PBEsol on HSE06 geometries run on β-silicon nitride, Pt interstitial defect, charge -1, spin 1/2, about C3h symmetry, nucleus: N with 3 Si at 1.73 to 1.74 Å, 5.99 Å from the atom with the most spin, mean of 6 alike (remark: this charge is never the stable one) finished: isotropic ¹⁴N hyperfine coupling a = 0.94 MHz, axial ¹⁴N hyperfine coupling b (A∥ = a + 2b) = 0.09 MHz, quadrupole coupling eQVzz/h of ¹⁴N = -2.23 MHz, net spin on the atom (in its Voronoi cell) = 0.002 electrons